Computed values

DFT-r2SCAN gives Ni3Ca2Si2 in No. 12 a D(E_F) of 0.49 per eV per atom.

DFT-r2SCAN predicts that Cu13P2 in No. 2 has a D(E_F) of 0.23 per eV per atom.

DFT-r2SCAN gives BiAlTi6 in No. 38 a D(E_F) of 0.72 per eV per atom.

r²SCAN+rVV10 predicts that Sn2AuSb in No. 160 has a D(E_F) of 0.48 per eV per atom.

DFT-r2SCAN predicts that Al3Ir in No. 63 has a D(E_F) of 0.19 per eV per atom.

DFT-r2SCAN gives La2AgZn4In3 in P-4m2 a D(E_F) of 0.38 per eV per atom.

DFT-r2SCAN gives AuPtLa2 in No. 26 a D(E_F) of 0.81 per eV per atom.

DFT-r2SCAN predicts that Fe3Si in No. 194 has a D(E_F) of 0.56 per eV per atom.